{"formula": "Ba₂In₃GaO₈", "sg": "R3̄m", "xc": "r2SCAN", "remark": "doubtful", "hole mass (harmonic mean over directions) [m_e]": 2.521}
{"formula": "Ag₃Ga₂AlSe₆", "sg": "I4̄", "xc": "r2SCAN", "hole mass (harmonic mean over directions) [m_e]": 0.336}
{"formula": "InAl₃Ga₂Te₃Se₃", "sg": "Cm", "xc": "r2SCAN+D3(BJ)", "hole mass (harmonic mean over directions) [m_e]": 0.686, "energy of mixing from InGa5Te3Se3 and InAl5Te3Se3 in the Cm structure [meV/atom]": -6.337}
{"formula": "Li₂TlAsSe₂S₂", "sg": "Fmm2", "xc": "HSE06", "remark": "doubtful", "hole mass (harmonic mean over directions) [m_e]": 0.473}
{"formula": "Sn3ZnO4", "sg": "Amm2", "case": "sheet, 1 layer", "xc": "r2SCAN+D3(BJ)", "hole mass (harmonic mean over directions) [m_e]": 5.066}
{"formula": "Bi2SSeTe", "sg": "Pm", "xc": "r2SCAN+D3(BJ)", "hole mass (harmonic mean over directions) [m_e]": 0.277}
{"formula": "Rb₄IBr₃F₄", "sg": "Amm2", "xc": "r2SCAN", "hole mass (harmonic mean over directions) [m_e]": 1.800, "energy of mixing from RbIF and RbBrF in the I4/mmm structure [meV/atom]": -5.715}
{"formula": "ZnGa₂SiAs₄", "sg": "I4̄2m", "xc": "HSE06", "hole mass (harmonic mean over directions) [m_e]": 0.203, "shear modulus (Hill average) [GPa]": 47.42, "Young's modulus (Hill average) [GPa]": 117.1, "elastic constant C11 [GPa]": 118.8, "elastic constant C12 [GPa]": 49.93, "elastic constant C13 [GPa]": 52.29}
{"formula": "Cs2Rb2Na8As3P", "sg": "Fmm2", "xc": "r2SCAN", "remark": "doubtful", "hole mass (harmonic mean over directions) [m_e]": 1.171}
{"formula": "TiP₂O₆F₂", "sg": "P3̄m1", "case": "sheet, N = 2 layers", "xc": "rVV10", "hole mass (harmonic mean over directions) [m_e]": 1.339}
{"formula": "Be₄SiC₃N₈", "sg": "C2", "xc": "r2SCAN", "hole mass (harmonic mean over directions) [m_e]": 0.666, "energy of mixing from BeCN2 and BeSiN2 in the I-42d structure [meV/atom]": 73.65}
{"formula": "CsRbCuAuCl₆", "sg": "I4̄m2", "xc": "TASK", "hole mass (harmonic mean over directions) [m_e]": 0.458}
{"formula": "Hf₄Ni₄Al₂SbAs", "sg": "I4̄", "xc": "PBEsol", "hole mass (harmonic mean over directions) [m_e]": 0.569, "shear modulus (Hill average) [GPa]": 83.22, "Young's modulus (Hill average) [GPa]": 209.2, "highest zone-centre vibration of the computed cell [cm⁻¹]": 331.2, "energy of mixing from Hf2Ni2AlSb and Hf2Ni2AlAs in the I-42d structure [meV/atom]": 7.716, "Poisson's ratio (Hill average)": 0.257}
{"formula": "Rb₂NaRhBr₆", "sg": "P3̄m1", "xc": "PBEsol", "hole mass (harmonic mean over directions) [m_e]": 3.114, "shear modulus (Hill average) [GPa]": 5.44, "Young's modulus (Hill average) [GPa]": 13.63, "elastic constant C11 [GPa]": 23.31, "elastic constant C12 [GPa]": 7.10}
{"formula": "SrCoGe2O6", "sg": "C2/c", "xc": "r2SCAN", "remark": "doubtful", "hole mass (harmonic mean over directions) [m_e]": 7.671}
{"formula": "Zn₃STeSe", "sg": "Cc", "xc": "vdW-DF-cx", "hole mass (harmonic mean over directions) [m_e]": 0.277}
{"formula": "AsNbO4", "sg": "P-1", "case": "sheet, 1 layer", "xc": "r2SCAN+D3(BJ)", "hole mass (harmonic mean over directions) [m_e]": 1.933}
{"formula": "Rb₂SnBr₂Cl₄", "sg": "I4/mmm", "xc": "LDA", "hole mass (harmonic mean over directions) [m_e]": 0.991}
{"formula": "Cu4Al2InGaO8", "sg": "C2/m", "xc": "PBEsol", "hole mass (harmonic mean over directions) [m_e]": 1.051, "shear modulus (Hill average) [GPa]": 62.84, "Young's modulus (Hill average) [GPa]": 167.2, "highest zone-centre vibration of the computed cell [cm⁻¹]": 714.2, "energy of mixing from Cu2AlGaO4 and Cu2AlInO4 in the P2/m structure [meV/atom]": 13.76, "Poisson's ratio (Hill average)": 0.330}
{"formula": "Pb₅Se₄Te", "sg": "Immm", "xc": "LDA", "remark": "doubtful: the gap is so narrow that the bands may be inverted", "hole mass (harmonic mean over directions) [m_e]": 0.108}
{"formula": "SnGeS₂Se₂", "sg": "P1", "xc": "SCAN", "remark": "doubtful", "hole mass (harmonic mean over directions) [m_e]": 0.592}
{"formula": "WMo2Se4Te2", "sg": "Cm", "xc": "TASK", "hole mass (harmonic mean over directions) [m_e]": 0.935}
{"formula": "Ag₂InAsSe₄", "sg": "Aem2", "xc": "r2SCAN", "remark": "doubtful", "hole mass (harmonic mean over directions) [m_e]": 1.330}
{"formula": "InGa3AlP5", "sg": "Imm2", "xc": "PBEsol", "hole mass (harmonic mean over directions) [m_e]": 0.232, "shear modulus (Hill average) [GPa]": 45.92, "Young's modulus (Hill average) [GPa]": 115.9, "Poisson's ratio (Hill average)": 0.262, "Vickers hardness (empirical estimate) [GPa]": 6.933}